DFT results

| Compound | System | Theory | Remark | Mean length of the bonds involved in the stretch [angstrom] |
|---|---|---|---|---|
| α-cristobalite SiO2(101) with 4.9 single silanols per nm² | band of the antisymmetric C-H stretch of CH2 bonded to C and Ru (2 modes per cell) at the reacting site after the step O-H* + Ru(EtCp)(dmpd) → O-Ru(dmpd)* + EtCpH (dmpd = 2,4-dimethylpentadienyl), 1.6 nm² cell | DFT-PBEsol | the product may have lower forms | 1.099 |